{"formula": "K2ScInCl6", "sg": "R-3", "xc": "GGA-PBEsol", "static k value": 11}
{"formula": "wolframite-type MgWO4", "sg": "P2/c", "case": "+0.8% biaxial strain in the (001) plane", "xc": "r2SCAN meta-GGA", "strain energy [meV per atom]": 1.127, "direction-averaged in-plane stress σip (positive for tension) [GPa]": 2.039}
{"formula": "SrCu₂Ge", "sg": "R3̄m, rhombohedral", "xc": "DFT-LDA", "mean density of states in a window of roughly ±0.2 eV centred on EF [states/eV per atom]": 0.323, "average vF [10⁵ m/s]": 6.997}
{"formula": "SiSn", "sg": "Fmmm, orthorhombic", "case": "+1.6% isotropic strain within the (010) plane", "xc": "r2SCAN meta-GGA", "a [Å]": 4.228, "unit-cell parameter b [Å]": 9.827, "cell length c [Å]": 11.17, "density ρ [g/cm³]": 4.202, "mean distance to the closest neighbouring atom [Å]": 2.540, "d_min(Si–first shell) [Å]": 2.443}
{"formula": "silver zinc phosphate (AgZnPO₄)", "sg": "I4̄, tetragonal", "xc": "PBEsol+U", "remark": "doubtful", "hole effective mass mh* harmonically averaged over directions [m₀]": 4.196}
{"formula": "Ca2PdAl3", "sg": "R-3m", "xc": "r2SCAN+SOC", "mean density of states in a window of roughly ±0.2 eV centred on EF [states/eV per atom]": 0.448}
{"formula": "GeSi₄C₅", "sg": "I4̄, tetragonal", "xc": "PET-OMAD-S (machine-learned potential)", "compression modulus [GPa]": 206}
{"formula": "Y₃Zn₂In", "sg": "P4/mmm, tetragonal", "xc": "GGA-PBEsol", "mean density of states in a window of roughly ±0.4 eV centred on EF [states/eV per atom]": 0.761}